Simulation summary

crystal  space group  case  method  result
ordered Ba₀.₅Ca₀.₅S  No. 166  -  hybrid DFT (HSE06)  calculated minimum vertical band gap 3.554 eV
Sn₂TeSe₆  No. 12  -  HSEsol  calculated minimum vertical band gap 1.354 eV
Al₂BAs₃  No. 119  biaxially strained by +0.75% in the (001) plane  DFT (PBEsol)  calculated minimum vertical band gap 0.778 eV
ordered Sc₀.₇₅In₀.₂₅N  No. 221  7.5 GPa  hybrid DFT (HSE06)  calculated minimum vertical band gap 1.764 eV
NaO  No. 194  -  DFT-LDA  calculated minimum vertical band gap 1.626 eV
NaAcPH  P4/nmm  -  DFT (r2SCAN)  calculated minimum vertical band gap 1.497 eV
Zn₂CdMg₂Se₅  No. 160  biaxially strained by +1.5% in the (0001) plane  PBEsol+D3(BJ)  calculated minimum vertical band gap 1.294 eV
ordered Sc₀.₆Al₀.₄N  No. 71  -  HSEsol  calculated minimum vertical band gap 2.162 eV
AlSbO₄  No. 152  in the AlAsO₄ lattice  vdW-DF2  calculated minimum vertical band gap 2.263 eV
Al₂S₂ClBr  No. 8  biaxially strained by +1.2% in the (010) plane  HSE06+D3  calculated minimum vertical band gap 4.462 eV; strain energy per atom 0.286 meV per atom; mean in-plane stress σ∥ (positive = tensile) 0.195 GPa
SnZrHfSe₆  No. 149  biaxially strained by -1% in the (0001) plane  HSE06+D3(BJ)  calculated minimum vertical band gap 0.656 eV; mean in-plane stress σ∥ (positive = tensile) -1.514 GPa; strain energy per atom 2.427 meV per atom
WBaS₄  No. 88  -  hybrid DFT (HSE06)  calculated minimum vertical band gap 2.407 eV